Computed values

## amorphous Ga-Zn oxide (Ga:Zn = 5:1), O atom (bonded to 3 Ga; 2.81 Å from the defect) at interstitial H (charge -1; as H on metal; nearest metals Ga at 1.7 Å, Ga at 2.0 Å, Ga at 2.5 Å, Zn at 2.9 Å and Ga at 3.1 Å)
HSE06 on r2SCAN geometries results
remark: such values missed their lab check; a learned potential made the glass; usually not the lowest form at this charge
quadrupole coupling C_Q of ¹⁷O: 5.08 MHz

## amorphous mixed oxide of indium, gallium and zinc in the atomic proportions 1:1:4, Zn atom (bonded to 4 O at 1.85 to 2.25 Å), melt-quench model no. 2, without defects
r²SCAN results
remark: such values missed their lab check; a learned potential made the glass
quadrupole coupling C_Q of ⁶⁷Zn: 34.4 MHz
field-gradient asymmetry η: 0.43

## Os₂Al₃ (I4/mmm, #139)
GGA-PBEsol results
remark: not checked against measurements
ballistic conductance per area (across the (001) plane): 0.240 ×10¹⁵ S/m²
ballistic conductance per area (across the (100) plane): 0.565 ×10¹⁵ S/m²
ballistic conductance per area (across the (110) plane): 0.594 ×10¹⁵ S/m²
ballistic conductance per area (across the (101) plane): 0.555 ×10¹⁵ S/m²
ballistic conductance per area (across the (111) plane): 0.589 ×10¹⁵ S/m²
ballistic conductance per area (mean over all planes): 0.497 ×10¹⁵ S/m²

## gas-phase reaction NiCp2 + HF → NiCpF + CpH
transition-state theory on CCSD(T)//PBE0-D3(BJ) results
remark: not checked against measurements; the program warned about an electronic state; the barrier from the reactants' complex may be much higher
log10 of the rate per molecule in s⁻¹ under 100 Pa of the co-reactant (200 °C): -7.1
log10 of the rate per molecule in s⁻¹ under 100 Pa of the co-reactant (300 °C): -5.2
log10 of the rate per molecule in s⁻¹ under 100 Pa of the co-reactant (400 °C): -3.9

## Al-terminated γ-TiAl(110) with one Al atom replaced by Ni at a depth of 2.7 Å, reference cell for Miller indices: 4 atoms
BEEF-vdW on rescaled rev-vdW-DF2 geometries results
remark: the same calculation in rev-vdW-DF2 missed its lab check on pure metals
substitution energy (Ni taken from ferromagnetic solid Ni, Al returned to solid Al): 0.28 eV
segregation energy (from the like site 5.5 Å deep, negative if this site is favored): -0.08 eV

## amorphous silicon oxyfluoride (SiOF) whose F atomic fraction is 7% (represented by Si₃₆F₈O₆₈), one Kr atom, in the ring of 8 Si and 8 O forming one cell's limiting constriction, whose centre lies 2.41 Å from the nearest atom of the undistorted network, shortest contact 2.83 Å for Kr···O
r2SCAN+rVV10 results
remark: the glass is a bond-switching model
length of the hop over the barrier: 4.6 Å
largest net move of an atom of the glass in the hop over the barrier: 0.4 Å
barrier of that single hop from its shallower side (at coarser settings): 0.18 eV
barrier of that single hop from its deeper side (at coarser settings): 1.00 eV

## the product complex of the gas-phase ligand exchange Ir(acac)(cod) + AlH3 → IrH(cod) + AlH2(acac), singlet; acac: acetylacetonate, cod: 1,5-cyclooctadiene
ωB97X-D3(BJ) results
entropy at 298 K and 1 bar relative to the separated reactants: -153.2 J/(mol K)
Ir-Al distance (additional bond between the two reactants): 2.41 Å
Ir-Al Mayer bond order (additional bond between the two reactants): 0.77
Ir-H distance (additional bond between the two reactants): 1.66 Å
Ir-H Mayer bond order (additional bond between the two reactants): 0.67
total Hirshfeld charge on the first reactant's atoms: -0.03 e

## NH₂/OH/NH-terminated amorphous Si₂N₂O (1.7, 3.4 and 3.4 groups/nm², respectively), reaction O-H* + MoF6 → O-MoF5* + HF, 1.18 nm² periodic slab, gas held at 10 Pa
transition-state theory on optB88-vdW//r2SCAN+rVV10 results
remark: r2SCAN+rVV10 missed its lab check on sticking probabilities; includes a surface proton's move; its edge-sharing tetrahedra may be unusually reactive; one patch of a glass that a learned potential made; the slab has a lower form
Arrhenius activation energy of the reaction from the adsorbed state (250 °C): 0.68 eV
log10 of the rate constant of the reaction from the adsorbed state in s⁻¹ (250 °C): 6.5

## single Mn atom on freestanding 1T-TiS₂ monolayer with one S vacancy in the top S layer, transition-state structure for through-plane migration across the sheet
r2SCAN+rVV10 results
deformation energy of the sheet: 2.32 eV

## La-doped wurtzite GaN with La on 4.17% of cation sites, zero external stress, single Ga₄₆La₂N₄₈ SQS cell, concerted ferroelectric switching via layered hexagonal geometry
r2SCAN+rVV10 results
remark: this method missed its lab check; real films switch at far lower fields
intrinsic coercive field from the path's steepest slope (forward): 38.9 MV/cm
intrinsic coercive field from the path's steepest slope (backward): 38.8 MV/cm

## HfSiO₄/Si(001) interface, O atom (bonded to 2 Si at 1.60 Å with an angle of 161°; 6.9 Å into the amorphous HfSiO4 from the interface) in a stack
HSE06 ΔSCF results
remark: atoms' shifts narrowly missed their lab check; one small model of the interface
core-level O 1s binding-energy shift (relative to the mean line inside the amorphous HfSiO4): 0.87 eV

## amorphous mixed oxide of indium, gallium and zinc in the atomic proportions 2:1:1, Ga atom (neighbours O at 1.86 and 1.88 Å; H at 1.78 Å; nearest metal Zn at 2.97 Å; 1.78 Å from the defect) with the most spin in its sphere at an O vacancy holding one H (charge 0; as H on metal; the missing O was bonded to 1 In, 1 Ga and 1 Zn; nearest metals Zn at 2.0 Å, Ga at 2.2 Å, In at 2.2 Å, Ga at 3.0 Å and Zn at 3.5 Å)
HSE06 on r2SCAN geometries results
remark: not checked against measurements; a learned potential made the glass; the structure isn't a minimum in HSE06; it may ionize in a larger cell; this method's Ga and In couplings were 30 to 70% too small in two measured radicals; the isotropic part lacks core polarization; this form is never the stable one in HSE06
isotropic ⁶⁹Ga hyperfine coupling: 2880 MHz
principal ⁶⁹Ga hyperfine value (smallest in size): 2807 MHz
principal ⁶⁹Ga hyperfine value (middle in size): 2810 MHz
principal ⁶⁹Ga hyperfine value (largest in size): 3023 MHz

## t-HfO₂ (001) slab in vacuum (P42/nmc, 6 cation layers), indexed in a 3.6 × 3.6 × 5.2 Å basis, double-sided H₂O adsorption, 1 per side per 25 Å² cell
HSE06 on r2SCAN+rVV10 geometries results
remark: not checked against measurements; the film left that phase as it relaxed, and what it became depends on the search
excess energy per surface area (mean of both faces, relative to the crystal and free H2O at 0 K): 0.103 J/m²
energy relative to the bulk monoclinic (P21/c) phase and free H2O at 0 K: 182.1 meV per cation

## ditungsten nitride (I4₁/amd, #141), randomly distributed substitutional O on N sites, N-site fraction 19%, overall site fraction 6.2/100
GGA-PBEsol results
typical distance from O to the nearest O: 3.96 Å
typical distance from O to the nearest N: 2.68 Å
typical distance from O to the nearest W: 2.11 Å
typical distance from N to the nearest N: 2.81 Å
typical distance from N to the nearest W: 2.09 Å
typical distance from W to the nearest W: 2.70 Å

## breakdown of C₂H₅ already adsorbed on tungsten (110) into CH₃* and CH₂*
optB88-vdW//rev-vdW-DF2 results
remark: not checked against measurements
reaction energy (each species adsorbed separately): -0.55 eV

## layered hexagonal phase of Al₀.₇₅Sc₀.₂₅N with silicon on 12.5% of the cation sites and a compensating cation-vacancy concentration of 4.17% of those sites, constrained to stay flat, stress-free, Al₂₈Sc₁₂Si₆N₄₈ SQS supercell, one configuration
r2SCAN+rVV10 results
remark: the same calculation in HSE06 missed its lab check
calculated band gap (counting any defect levels): 2.47 eV